When gaseous TaCl(OH)⁺ (triplet, cation of: chloro(hydroxo)tantalum) is calculated with r²SCAN-D4//ωB97X-D3(BJ) (remark: the singlet is spin-contaminated, so the true gap is probably about twice this), the electronic energy of the singlet relative to the triplet is 0.15 eV.
We ran ωB97M-V//ωB97X-D3(BJ) on gaseous Rh(CO)⁺ (triplet, cation of: carbonylrhodium) (remark: the singlet is spin-contaminated, so the true gap is probably about twice this) and found that its electronic energy of the singlet relative to the triplet is 0.25 eV.
We ran PBE0-D3(BJ)//ωB97X-D3(BJ) on gaseous N(OH) (name: hydroxonitrogen) (remark: the singlet is spin-contaminated, so the true gap may differ much) and found that its electronic energy of the singlet relative to the triplet is 0.37 eV.
We ran PBE0-D3(BJ)//ωB97X-D3(BJ) on gaseous ZrCl(OEt) (name: chloro(ethoxo)zirconium) (remark: the singlet is spin-contaminated, so the true gap may differ much; a ground state's spin is unsure) and found that its electronic energy of the singlet relative to the triplet is 0.12 eV.